Calculated properties

Calculations on Tl2BiInCl6 in R3 with r2SCAN+rVV10 yield a V/N of 30.6 Å³ per atom. Calculations on La4AsSe2S in P2/m with r2SCAN+rVV10 yield a bulk elastic modulus of 77 GPa. With r²SCAN, we obtain for HfCuZn11 in C2/m a V/N of 14.2 Å³ per atom. With r2SCAN+rVV10, we obtain for Cs2TaBr4F2 in C2/m an average Bader volume of Cs of 37.2 Å^3, an average Bader volume of Ta of 12.6 Å^3, an average Bader volume of Br of 38.8 Å^3 and an average Bader volume of F of 17.7 Å^3.